Calculated properties

SnNbH$_4$ (space group R$\bar{3}$m) was studied in PBE (remark: doubtful: it includes the strain energy of another functional's geometry), where its enthalpy of formation equals 0.21 eV/atom. In$_3$SbSe$_3$Te$_3$ (space group Cm) was studied in PBEsol, where its enthalpy of formation equals -0.31 eV/atom. B2 tin antimonide was studied in PBE, where its enthalpy of formation equals 0.13 eV/atom. Within WC, HgBi$_3$ (space group I4/mmm) (remark: doubtful: it includes the strain energy of another functional's geometry) is found to have an enthalpy of formation of 0.09 eV/atom. Within r²SCAN, ZrMoN$_2$ (space group P4/mmm) (remark: doubtful: it includes the strain energy of another functional's geometry) is found to have an enthalpy of formation of -1.07 eV/atom. Within PBEsol, Cd$_2$HfZrO$_6$ (space group P4/mmm) is found to have an enthalpy of formation of -2.25 eV/atom. Within PBEsol, PbSnSSe (space group Pmm2) (remark: doubtful: it includes the strain energy of another functional's geometry) is found to have an enthalpy of formation of -0.46 eV/atom. BaPbZr$_2$O$_6$ (space group P4/mmm) was studied in SevenNet-l3i5 (machine-learned potential), where its enthalpy of formation equals -2.80 eV/atom. BaPbHf$_2$S$_6$ (space group P4/mmm) was studied in PBE (remark: doubtful: it includes the strain energy of another functional's geometry), where its enthalpy of formation equals -1.40 eV/atom. Within r²SCAN, V$_2$SbTe$_2$ (space group P6$_3$/mmc) (remark: doubtful: it includes the strain energy of another functional's geometry) is found to have an enthalpy of formation of -0.35 eV/atom. Within PBE, ScHg3C (space group Pm-3m, no. 221) is found to have an enthalpy of formation of 0.88 eV/atom. wurtzite boron monoarsenide was studied in PET-OMat-S (machine-learned potential), where its enthalpy of formation equals 0.00 eV/atom. Within PBEsol, NbNiSi (space group F-43m) is found to have an enthalpy of formation of -0.42 eV/atom. In experiments on FeSi (P213), the formation enthalpy is -80.4 kJ/mol, or -0.417 eV/atom (298 K). Within vdW-DF, iron monosilicide (FeSi) (space group Pm$\bar{3}$m) is found to have an enthalpy of formation of -0.20 eV/atom. Zr$_3$VCN$_3$ (space group Amm2) was studied in PBEsol (remark: doubtful: it includes the strain energy of another functional's geometry), where its enthalpy of formation equals -1.48 eV/atom. Ti$_2$Pt$_3$Se$_{10}$ (space group P$\bar{3}$m1) was studied in LDA (remark: doubtful: it includes the strain energy of another functional's geometry), where its enthalpy of formation equals -0.68 eV/atom. Within r²SCAN, WMoSe$_2$Te$_2$ (space group P3m1) (remark: doubtful: it includes the strain energy of another functional's geometry) is found to have an enthalpy of formation of -0.40 eV/atom. Within PBEsol, SnHf$_2$SiO$_8$ (space group Immm) is found to have an enthalpy of formation of -2.87 eV/atom. Experimentally, SiC (phase not stated) has a formation enthalpy of -0.338 eV/atom (298 K). carborundum (SiC) (space group P6$_3$mc) was studied in PET-OMat-S (machine-learned potential), where its enthalpy of formation equals -0.26 eV/atom. Within SevenNet-l3i5 (machine-learned potential), K$_2$SeO (space group P6$_3$mc) (remark: doubtful: it relaxed to a cell whose proportions differ from the given one's by over 8%) is found to have an enthalpy of formation of -0.96 eV/atom. Within r²SCAN, Ba$_2$PbHfO$_6$ (space group P4/mmm) (remark: doubtful: it includes the strain energy of another functional's geometry) is found to have an enthalpy of formation of -2.82 eV/atom. Within PET-MAD-S 1.6 (machine-learned potential), InBNSb (space group Cm) (remark: doubtful: it includes the strain energy of another functional's geometry) is found to have an enthalpy of formation of 0.17 eV/atom. Within r²SCAN, SnGeSi$_2$O$_8$ (space group Cmm2) (remark: doubtful: it includes the strain energy of another functional's geometry) is found to have an enthalpy of formation of -2.32 eV/atom. Within PET-OMat-S (machine-learned potential), MnFePt$_3$Ni$_3$ (space group Pmm2) is found to have an enthalpy of formation of -0.23 eV/atom.